First-principles data

PBE0-D3(BJ) on r2SCAN+rVV10 geometries gives one Ne atom in low-density non-crystalline SiO$_{2}$ (most favorable site in one cell, center to nearest glass atom 2.91 Å before insertion, shortest contact after insertion 2.93 Å for Ne–O) (remark: not checked against measurements; the glass is a bond-switching model) a solution energy (from the free gas, negative if bound) of -0.06 eV.